First-principles data

one He atom on free-standing monolayer 1H-MoS2 with a vacancy of one Mo and three of its S neighbours (cut from the upper face), in its physisorption well on the upper side | HSE06-D3(BJ) on r²SCAN+rVV10 geometries (remark: the defect has reconstructed, with an atom moved to another site) | theoretical Γ–Γ electronic gap with 77 membrane atoms per supercell: 1.44 eV
one NH₃ molecule on a suspended 1H-MoS₂ monolayer with a MoS₆ vacancy (one Mo plus its six S neighbours), chemisorbed | r²SCAN+rVV10 (remark: one such state, which may not be the lowest) | theoretical Γ–Γ electronic gap with 74 membrane atoms per supercell: 0.27 eV
one Ne atom on free-standing monolayer 1H-WS2 with a vacancy of one W and three of its S neighbours (cut from the upper face), at its physisorption minimum on the upper side | r²SCAN+rVV10 (remark: the defect has reconstructed, with an atom moved to another site) | theoretical Γ–Γ electronic gap with 77 membrane atoms per supercell: 0.99 eV